Calculated properties

compound & symmetry & theory & result \\
\hline
Ga$_{6}$PdCa & P4/mmm & r2SCAN meta-GGA & stiffness matrix element C$_{11}$ 111 GPa; stiffness matrix element C$_{12}$ 39.6 GPa; stiffness matrix element C$_{13}$ 64.8 GPa; stiffness matrix element C$_{33}$ 120 GPa; stiffness matrix element C$_{44}$ 25.4 GPa; stiffness matrix element C$_{66}$ 20.0 GPa \\
In$_{2}$MnAgTe$_{4}$ & Fmm2 & r2SCAN+rVV10 & stiffness matrix element C$_{44}$ 17.7 GPa; stiffness matrix element C$_{55}$ 14.0 GPa; stiffness matrix element C$_{66}$ 9.6 GPa \\
SnMgSb & Cm & r2SCAN+rVV10 & stiffness matrix element C$_{46}$ -3.3 GPa \\
In$_{2}$Hf$_{4}$BN & P$\bar{3}$m1 & r2SCAN meta-GGA & stiffness matrix element C$_{11}$ 250 GPa; stiffness matrix element C$_{12}$ 77.3 GPa; stiffness matrix element C$_{13}$ 66.6 GPa; stiffness matrix element C$_{33}$ 245 GPa; stiffness matrix element C$_{44}$ 85.9 GPa; stiffness matrix element C$_{14}$ 0.9 GPa \\